DFT results

compound & symmetry & case & functional & remark & result \\
\hline
monoclinic HfO2 & P21/c & La on Hf's site next to W on Hf's site, charge -2, spin 3/2, about C1 symmetry, nucleus: Hf with 7 O at 2.01 to 2.25 Å, 3.87 Å from the atom with the most spin & DD-PBE0 on HSE06 geometries & - & net spin on the atom (in its Voronoi cell) 0.028 electrons \\
4H-silicon carbide & - & C-site F neighboring Si-site B, 4H polytype, charge +1, spin 1/2, on the hexagonal site of Si and the quasi-cubic site of C, about C1 symmetry, nucleus: Si with 4 C at 1.88 to 1.89 Å, 2.9 Å from the atom with the most spin & r2SCAN on HSE06 geometries & this charge is never the stable one & net spin on the atom (in its Voronoi cell) 0.029 electrons \\
sapphire (aluminum oxide) & - & Al-site Os, charge +2, spin 3/2, about C3 symmetry, nucleus: Os with 6 O at 1.91 to 1.96 Å, part of the defect and with the most spin & HSE06 & - & net spin on the atom (in its Voronoi cell) 2.068 electrons; net s spin on the atom (in its PAW sphere) 0.110 electrons; net p spin on the atom (in its PAW sphere) 0.017 electrons; net d spin on the atom (in its PAW sphere) 2.099 electrons; net f spin on the atom (in its PAW sphere) -0.021 electrons \\
germanium & - & Ge vacancy neighboring substitutional Bi, at the measured lattice, charge -2, spin 1/2, about Cs symmetry, nucleus: Bi with 4 Ge at 2.73 to 3.20 Å, part of the defect, 3.29 Å from the atom with the most spin & r2SCAN on HSE06 geometries & probably depends on the cell's size; sensitive to the k-mesh & net spin on the atom (in its Voronoi cell) 0.001 electrons \\